First-principles data

With DFT-r2SCAN, we obtain for VFe2AlB4 (Pmmm) an elastic modulus c44 of 170 GPa, an elastic modulus c55 of 154 GPa and an elastic modulus c66 of 207 GPa. Calculations on La4RuAu3 (Pm) with DFT-r2SCAN yield an elastic modulus c44 of 17.4 GPa, an elastic modulus c55 of 18.8 GPa, an elastic modulus c66 of 24.5 GPa, an elastic modulus c15 of 2.6 GPa, an elastic modulus c25 of 1.4 GPa and an elastic modulus c35 of 1.5 GPa. With DFT-r2SCAN, we obtain for niobium monoboride (Pnma) an elastic modulus c44 of 200 GPa, an elastic modulus c55 of 211 GPa and an elastic modulus c66 of 254 GPa. With DFT-r2SCAN, we obtain for TbSnGe (Cmcm) an elastic modulus c11 of 138 GPa, an elastic modulus c12 of 50.1 GPa, an elastic modulus c13 of 60.2 GPa, an elastic modulus c22 of 84.6 GPa, an elastic modulus c23 of 43.3 GPa and an elastic modulus c33 of 142 GPa.